Calculated properties

At the DFT-r2SCAN level, the (11$\bar{2}$0) surface plane of zirconium boride ZrB$_{2}$ (P6/mmm) (AlB2-type structure, 15.8 Å slab, with a stepped cut in a cell of 5.49 × 7.10 Å, on one of the slab's two faces, for the outermost Zr atom) shows a q$_{Bader}$ of 1.44 e and a d$_{min}$(Zr-B) of 2.439 Å.

According to DFT-r2SCAN, the (101) surface plane of zirconium oxide ZrO$_{2}$ (P4$_{2}$/nmc) (tetragonal structure, 17.8 Å slab, cut between atomic planes 1.17 Å apart, with O outermost on both sides, reconstructed in a cell of 3.60 × 12.70 Å, for the O atom 1.57 Å below the outermost atom) has a q$_{Bader}$ of -1.33 e and a d$_{min}$(O-Zr) of 1.992 Å.

According to DFT-r2SCAN, the (001) surface of SiO2 (P41212) (α-cristobalite structure, 20.7 Å slab, cut between atomic planes 0.79 Å apart, with O outermost on both sides, reconstructed in a cell of 4.97 × 9.94 Å, for the O atom 1.28 Å below the outermost atom) (remark: may depend on the slab's thickness; the slab may have begun to change phase, so it may depend on the thickness) has a q$_{Bader}$ of -1.63 e and a d$_{min}$(O-Si) of 1.594 Å.

According to DFT-r2SCAN, the (10$\bar{1}$0) surface plane of molybdenum carbide MoC (P$\bar{6}$m2) (WC-type structure, 17.7 Å slab, with a stepped cut in a cell of 5.64 × 5.82 Å, on one of the slab's two faces, for the C atom 0.05 Å below the outermost atom) has a q$_{Bader}$ of -0.99 e and a minimum C-C distance of 1.505 Å.

According to DFT-r2SCAN, the (111) surface of GaAs (F-43m) (19.6 Å slab, with a stepped cut in a cell of 8.02 × 8.02 Å at 60°, on one of the slab's two faces, for the As atom 1.27 Å below the outermost atom) (remark: may depend on the slab's thickness) has a q$_{Bader}$ of -0.74 e and a d$_{min}$(As-Ga) of 2.482 Å.

According to DFT-r2SCAN, the (111) surface plane of zinc selenide ZnSe (F$\bar{4}$3m) (19.6 Å slab, with a stepped cut in a cell of 8.02 × 8.02 Å at 60°, on one of the slab's two faces, for the Se atom 0.82 Å below the outermost atom) (remark: may depend on the slab's thickness) has a q$_{Bader}$ of -0.85 e and a d$_{min}$(Se-Zn) of 2.391 Å.